First-principles data

Sr2AuZn4Al3 (P-4m2), neutral Al vacancy (4-fold site), 40-atom cell, from the pure elements by SG4 → formation energy 1.35 eV
HgSbTeI (Cm), (010) face, 10.6 Å thick film by DFT-HSE06 → electron affinity 3.85 eV
LuNiAl2 (Cmcm), (001) surface, 16.9 Å film by DFT-HSE06 → theoretical band gap 0.00 eV
Pd13Sn2 (P-1), neutral Pd-on-Sn antisite, 30-atom host supercell by DFT-HSE06 → density of states within about 0.4 eV of the Fermi level 0.875 states/eV per atom